First-principles data

CuSiAsS in R3m by LDA (remark: without LO-TO splitting) => highest zone-center phonon 557 cm⁻¹
YAuS2 in R-3m by r²SCAN => lowest optical phonon at the zone centre (negative if imaginary) 65.67 cm⁻¹, mean lattice thermal conductivity at 300 K 4.350 W/(m K), lattice thermal conductivity across the c axis at 300 K 4.053 W/(m K), lattice thermal conductivity along the c axis at 300 K 4.945 W/(m K), mean lattice thermal conductivity at 300 K with a single isotope of each element 4.357 W/(m K)
zirconium germanate (ZrGeO4) in I41/amd, +0.5% biaxial strain in the (001) plane by PET-MAD-S 1.6 (machine-learned potential) => mean lattice thermal conductivity at 300 K 15.96 W/(m K), lattice thermal conductivity across the c axis at 300 K 14.30 W/(m K), lattice thermal conductivity along the c axis at 300 K 19.27 W/(m K), mean lattice thermal conductivity at 300 K with a single isotope of each element 16.28 W/(m K)
Au2Ag3 in C2/m by r²SCAN => lattice constant a 9.122 Å, lattice constant b 4.126 Å, lattice constant c 6.433 Å, density 13.72 g/cm³, mean distance to the nearest neighbour 2.890 Å, β of the conventional cell 134.2 °
CsCl-type RhIn, -2% biaxial strain in the (001) plane by HSE03 (remark: doubtful) => energy relative to the unstrained cell -3.964 meV/atom
ZrTiAg in I4mm, +2% uniaxial strain along [100], other dimensions held by r²SCAN (remark: without LO-TO splitting) => highest zone-center phonon 245 cm⁻¹
Pb3PtS7Te in R3m by MS-PBEl => computed band gap 0.6 eV
BaCaBeN2 in Cmcm by GGA-PBEsol => electron effective mass 0.31 electron masses